* (H3O)C2O2Cl2F·5H2O (No. 2): r2SCAN+rVV10 electrons per atom (filled shells, Cl 3p) 5.1, band centre from the valence band top (filled shells, Cl 3p) -1.93 eV, electrons per atom (filled shells, F 2p) 5.3, band centre from the valence band top (filled shells, F 2p) -5.20 eV
* RbCdAuS2 (Pcca): r2SCAN+rVV10 calculated band gap 2.4 eV [lab value: RbCdAuS2 (orthorhombic): band gap 2.81 eV]
* SrCuZnGe2 (I-4m2): r²SCAN field gradient Vzz (Sr) 1.32 ×10²¹ V/m², field gradient's asymmetry (Sr) 0.00, quadrupole coupling size (Sr) 9.74 MHz, highest NQR line (Sr) 1.62 MHz, field gradient Vzz (Cu) -1.36 ×10²¹ V/m², field gradient's asymmetry (Cu) 0.00
* NdPmO2Se (No. 156): r²SCAN electron density of states mass 0.99 m_e, effective density of conduction states at 300 K 2.5e+19 per cm³, distance to the next conduction band 2.02 eV, hole mass 0.87 m_e, hole density of states mass 2.0 m_e, effective density of valence states at 300 K 6.9e+19 per cm³
* MgIrGa (No. 24): r²SCAN formation energy -0.5 eV per atom
* MgAu10 (No. 12): r²SCAN plasma frequency 6.98 eV, rms Fermi velocity 11.4 ×10⁵ m/s, resistivity times mean free path 12.0 ×10⁻¹⁶ Ω m², lowest plasma frequency 6.80 eV, highest plasma frequency 7.11 eV, resistivity times mean free path along best axis 11.6 ×10⁻¹⁶ Ω m²
* Cs2BrClF8 (Immm): r²SCAN mean Bader charge (Cs) 0.95 e, mean Bader charge (Br) 1.52 e, mean Bader charge (Cl) 1.21 e, mean Bader charge (F) -0.58 e
* Ge3Si13 (P1): r²SCAN mean Bader basin volume (Ge) 23.0 Å³, mean Bader basin volume (Si) 20.0 Å³
* Na2ZnRhF7 (Imma): r²SCAN mean Bader charge (Na) 0.92 e, mean Bader charge (Zn) 1.53 e, mean Bader charge (Rh) 1.66 e, mean Bader charge (F) -0.72 e
* CrTiS3 (R-3): r²SCAN field gradient's asymmetry (S) 0.07, quadrupole coupling size (S) 7.69 MHz, highest NQR line (S) 3.85 MHz
* MgZr2Al2 (No. 127): r²SCAN nearest neighbours (Al–Al) 2.52 Å, nearest neighbours (Zr–Al) 2.82 Å, nearest neighbours (Mg–Al) 2.91 Å
* BaCuOsO5 (C2/c): r²SCAN formation energy -1.6 eV per atom
* Ir3InB2 (Pmma): r²SCAN electrons per atom (filled shells, Ir 5d) 7.9, band centre from the Fermi level (filled shells, Ir 5d) -3.95 eV, electrons per atom (filled shells, In 5s) 0.9, band centre from the Fermi level (filled shells, In 5s) -7.69 eV, electrons per atom (filled shells, In 5p) 2.2, band centre from the Fermi level (filled shells, In 5p) -5.11 eV
* Sc3Pd4In2 (P-3m1): r²SCAN interband ε2 (0.5 eV) 96, interband ε2 (0.75 eV) 64, interband ε2 (1 eV) 36, interband ε2 (1.25 eV) 31, interband ε2 (1.5 eV) 16, interband ε2 (2 eV) 10
* C14H8MnN8 (No. 15): r2SCAN+rVV10 net magnetic moment 0.0 μB per atom
* Ti6Rh5Ge (No. 71): r²SCAN formation energy -0.7 eV per atom
* Ni9Sn2Ge (P4/mmm): r²SCAN mean Bader charge (Ni) -0.15 e, mean Bader charge (Sn) 0.58 e, mean Bader charge (Ge) 0.21 e
* phosphoric acid (No. 14): r2SCAN+rVV10 bulk over shear modulus 1.41, longitudinal sound speed 4.28 km/s, transverse sound speed 2.58 km/s, mean sound speed 2.86 km/s, Debye temperature 402 K, minimum lattice thermal conductivity 1.2 W/(m K)
* LaRhS3 (No. 62): r²SCAN band centre from the valence band top (filled shells, S 3p) -3.33 eV
* LiAgPb2Br6 (No. 146): r2SCAN shifted to the HSE06 gap+SOC refractive index at long wavelengths 2.16, electronic permittivity 4.67, refractive index at 589 nm 2.28, birefringence at long wavelengths 0.050, birefringence at 589 nm 0.065, Abbe number 12
* ScZrRuGa (No. 99): r²SCAN interband ε2 (0.5 eV) 13, interband ε2 (0.75 eV) 29, interband ε2 (1 eV) 34, interband ε2 (1.25 eV) 35, interband ε2 (1.5 eV) 34, interband ε2 (2 eV) 29
* Y2CuInTe4 (No. 63): r2SCAN+rVV10 electrons per atom (filled shells, Y 4d) 1.9, electrons per atom (filled shells, Cu 3d) 9.8, band centre from the valence band top (filled shells, Cu 3d) -2.56 eV, electrons per atom (filled shells, In 5s) 1.9, band centre from the valence band top (filled shells, In 5s) -3.61 eV, electrons per atom (filled shells, In 5p) 1.1
* Sc2Rh5AlB2 (P4/mbm): r²SCAN electrons per atom (filled shells, B 2p) 2.4, band centre from the Fermi level (filled shells, B 2p) -4.52 eV
* ZnGa2 (I4/mmm): r²SCAN interband ε2 (3 eV) 4.9, interband ε2 (5 eV) 0.98
* CaMgZn (No. 57): r²SCAN states at the Fermi level 0.47 per eV per atom
* O3-type sodium chromium disulfide: r2SCAN shifted to the HSE06 gap refractive index at long wavelengths 2.52, electronic permittivity 6.37, refractive index at 589 nm 2.75, birefringence at long wavelengths 0.255, birefringence at 589 nm 0.340, onset of direct absorption at 1 per μm 2.85 eV
* Ag6Al (No. 12): r²SCAN calculated band gap 0.0 eV
* Sc4Ag3Sn (No. 123): r²SCAN plasma frequency 3.05 eV, rms Fermi velocity 3.07 ×10⁵ m/s, resistivity times mean free path 17.8 ×10⁻¹⁶ Ω m², lowest plasma frequency 3.00 eV, highest plasma frequency 3.16 eV, resistivity times mean free path along best axis 17.3 ×10⁻¹⁶ Ω m²
* Ag2GeTe3 (No. 44): r2SCAN+rVV10 bulk modulus 47 GPa
* EuMgCdAs2 (No. 156): r²SCAN band centre from the Fermi level (filled shells, As 4s) -11.62 eV, electrons per atom (filled shells, As 4p) 4.5, band centre from the Fermi level (filled shells, As 4p) -3.33 eV
* NpCoGe2 (No. 63): r²SCAN sizes of spin moments (with spin-orbit coupling, Np) 3.48 μB, sizes of spin moments (with spin-orbit coupling, Co) 0.15 μB
* Zr2TeSe (No. 99): r²SCAN mean Bader basin volume (Zr) 17.2 Å³, mean Bader basin volume (Te) 31.9 Å³, mean Bader basin volume (Se) 26.3 Å³